First-principles data

- underdense amorphous InGaZnO4 of density 4.75 g/cm³, In atom (bonded to 5 O and 1 H; to 6 O without the defect; 2.00 Å from the defect) at an O vacancy holding two H (charge 0; as two H on metals; the missing O was bonded to 2 In, 1 Ga and 1 Zn; nearest metals Zn at 2.0 Å, Ga at 2.4 Å, In at 2.5 Å, In at 2.5 Å and Ga at 3.3 Å): LAK on r2SCAN geometries (remark: such values missed their lab check, which had only other elements; a learned potential made the glass) quadrupole coupling C_Q of ¹¹⁵In -180 MHz
- first TS of Si-N bond scission by the NH2O⁻ ion in aqueous solution (Si(OH)3-NH2 cluster model of silicon nitride), 3 further explicit waters, etchant at 1 mol/L, associative path; at this point: Si-O forms: ωB97M-V/SMD//B3LYP-D4 Si-N Wiberg bond order (bond to the leaving group) 0.75, intrinsic atomic orbital charge on the central Si 1.85 e, intrinsic atomic orbital charge on the leaving N -1.03 e, Si-O Wiberg bond order (forming bond) 0.20
- bare AlN (10-10) substrate, C atom (bonded to 3 H and Si; C-Si 1.85 Å) of intact adsorbed SiMe2(NMe2)2, at a coverage of 1.08/nm²: PBEsol ΔSCF on r2SCAN+rVV10 geometries (remark: not checked against measurements; at best metastable, as a reacted form is lower) core-level C 1s binding-energy shift (relative to C bonded to 3 H and Si in gaseous SiMe2(NMe2)2) 0.33 eV
- ligand detachment on Al-terminated Al3Ti(110) (Al(N(CH3)3) → Al + N(CH3)3, all species adsorbed): rev-vdW-DF2 (remark: this method puts whole depositions too far uphill) reaction energy (each species adsorbed separately) -0.16 eV
- decomposition of surface-bound CH2C(C)O to surface-bound CHC(C)O and hydrogen adatom on Mo(321): harmonic transition-state theory on r2SCAN+rVV10//rev-vdW-DF2 (remark: the same calculation in rev-vdW-DF2 missed its lab check on barriers) log10 of the forward rate constant in s⁻¹ (200 °C) 8.9, log10 of the forward rate constant in s⁻¹ (300 °C) 9.6, log10 of the forward rate constant in s⁻¹ (400 °C) 10.1, log10 of the backward rate constant in s⁻¹ (300 °C, per site at unit coverages) 3.7
- a-InGaZnO (In:Ga:Zn = 5:1:6), O atom (bonded to 2 In, 1 Ga and 1 Zn; 2.82 Å from the defect) at an O vacancy holding two H (charge 0; as two H on metals; the missing O was bonded to 1 In and 3 Zn; nearest metals Zn at 1.9 Å, Zn at 1.9 Å, In at 2.1 Å, Zn at 2.2 Å and In at 3.6 Å): DFT (r2SCAN) (remark: not checked against measurements; a learned potential made the glass; with the core hole its sign may differ) initial-state O 1s binding-energy shift (relative to its element's mean in the defect-free film) 0.14 eV, initial-state O 1s binding-energy shift (relative to the same atom without the defect) -0.04 eV
- clean Cu(100), ordered monolayer of the phosphonic acid C12H27O3P (R-PO(OH)2 → RPO3H* + ½ H2, R = dodecyl), molecular coverage 4.51 nm⁻², 2 per periodic cell: BEEF-vdW on rev-vdW-DF2 geometries (remark: this kind of calculation missed its lab check; such changes were mostly too negative) change in work function on coating -0.66 eV
- aqueous oxidation of the Si-Si bond of Si(OH)-Si under the dimer of a nine-atom cage cut from Si(100) and capped with H (a cluster model of silicon) by peracetic acid, microsolvated by 3 additional H2O, c(etchant) = 1 mol/L, oxidation in multiple steps: ωB97M-V/SMD//B3LYP-D4 (remark: this method missed its lab check) Gibbs energy of the reactant complex relative to the separated reactants (25 °C) 14.3 kJ/mol, Gibbs energy of the first transition state relative to the separated reactants (Si-O forms and 2 H transfers, 25 °C) 78.4 kJ/mol, Gibbs energy of the intermediate relative to the separated reactants (adduct, 25 °C) 72.1 kJ/mol, Gibbs energy of the second transition state relative to the separated reactants (Si-O forms, Si-Si breaks and O-O breaks, 25 °C) 78.2 kJ/mol, Gibbs energy of the product complex relative to the separated reactants (25 °C) -499.2 kJ/mol